## monoclinic SnCoLi2O4 (P2/m, No. 10)
HSE06 results
highest zone-centre vibration of the computed cell: 602.4 cm⁻¹
largest spin moment on one atom: 2.685 μB

## tetragonal AgTi4 (I4/mmm, No. 139)
SevenNet-l3i5 (machine-learned potential) results
shear modulus (Hill average): 20.13 GPa
Young's modulus (Hill average): 56.83 GPa
elastic constant C11: 150.0 GPa
elastic constant C12: 91.63 GPa
elastic constant C13: 101.8 GPa
elastic constant C33: 103.6 GPa